First-principles data

Within r²SCAN, Mg diffusion via vacancies in trigonal Ni2Al3 [P-3m1] (on the Al sublattice, in a pair with one Al vacancy) is found to have a net Bader charge of the Mg atom in the transition state of 1.57 e, a Mg magnetic moment at the saddle point of 0 Bohr magnetons, a relaxation volume ΔV_rel at the transition state of 2.0 Å^3, a nearest magnesium-nickel distance at the transition state of 2.49 angstrom and a nearest magnesium-aluminum distance at the transition state of 2.75 angstrom.
Mg_i diffusion in tetragonal Ti2CN [I41/amd] (ordered phase of the alloy) was studied in r²SCAN, where its magnesium Bader net charge in the minimum-energy state equals 1.58 e, its magnetic moment of the magnesium atom in the minimum-energy configuration equals 0 Bohr magnetons, its defect-induced volume change upon relaxation, lowest-energy state equals 19.7 Å^3, its d_min(Mg-N) in the lowest-energy configuration equals 1.90 angstrom, its d_min(Mg-C) in the lowest-energy configuration equals 1.99 angstrom and its d_min(Mg-Ti) in the lowest-energy configuration equals 2.20 angstrom.